DFT results

Q: What does r²SCAN give for the (321) surface of TiNb4Mo3 (space group Im-3m)?
A: The γ_surf is 2.71 J m-2.

Task: estimate the r2SCAN+rVV10 result for the Br12 Cu5 Na1(-112) surface (space group P-1).
Answer: γ_surf 0.17 J m-2